Computed values

| compound | space group | theory | result |
|---|---|---|---|
| Ni8Pd | I4/mmm, No. 139 | DFT (r2SCAN) | interband ε2 (3 eV) 9.6; interband ε2 (5 eV) 4.6 |
| Ca2Pd5Au12 | R-3m | DFT (r2SCAN) | interband ε2 (0.5 eV) 53; interband ε2 (0.75 eV) 25; interband ε2 (1 eV) 23; interband ε2 (1.25 eV) 24; interband ε2 (1.5 eV) 23; interband ε2 (2 eV) 16 |
| GaNbS2 | P-6m2 | DFT (r2SCAN) | interband ε2 (0.5 eV) 25; interband ε2 (0.75 eV) 35; interband ε2 (1 eV) 39; interband ε2 (1.25 eV) 15; interband ε2 (1.5 eV) 8.0; interband ε2 (2 eV) 5.7 |
| LaCr3Ti4O12 | Im-3 | r²SCAN+U | interband ε2 (3 eV) 0.91; interband ε2 (5 eV) 6.8 |
| La6Zn7 | R-3m, No. 166 | DFT (r2SCAN) | interband ε2 (3 eV) 9.7; interband ε2 (5 eV) 6.0 |
| Ba2PtAuZn6 | Fm-3m, No. 225 | DFT (r2SCAN) | interband ε2 (3 eV) 15; interband ε2 (5 eV) 5.5 |
| MgVRuIr | F-43m, No. 216 | DFT (r2SCAN) | interband ε2 (3 eV) 31; interband ε2 (5 eV) 9.2 |
| thiospinel CuRh2S4 | - | DFT (r2SCAN) | interband ε2 (0.5 eV) 22; interband ε2 (0.75 eV) 12; interband ε2 (1 eV) 2.8; interband ε2 (1.25 eV) 3.0; interband ε2 (1.5 eV) 8.0; interband ε2 (2 eV) 12 |
| Au6AlGe | I4/mmm | DFT (r2SCAN) | interband ε2 (3 eV) 13; interband ε2 (5 eV) 5.6 |
| Y2Mn5B4 | Fmmm, No. 69 | DFT (r2SCAN) | interband ε2 (3 eV) 14; interband ε2 (5 eV) 8.3 |
| BaPtSn4 | Cmcm, No. 63 | DFT (r2SCAN) | interband ε2 (3 eV) 12; interband ε2 (5 eV) 6.3 |
| Ca2Pt2Ge | Fdd2, No. 43 | DFT (r2SCAN) | interband ε2 (3 eV) 7.6; interband ε2 (5 eV) 5.9 |